Calculated properties

[Cu(C₂H₄NO₂)₃]⁻ dissolved in water (distorted square pyramidal, doublet, ligand bound by 3 amine N and 2 carboxyl O; ligand, in any protonation state: glycinate) was studied in ωB97M-V/SMD//B3LYP-D4 with no outer waters, where its lowest Wiberg bond order from Cu to the ligand's amine N equals 0.23, its largest Cu–N(amine) Wiberg bond index of the ligand equals 0.24, its lowest Cu–O(carboxyl) Wiberg bond index equals 0.07 and its highest Wiberg bond index for coordination of the ligand's carboxyl oxygen to copper equals 0.19.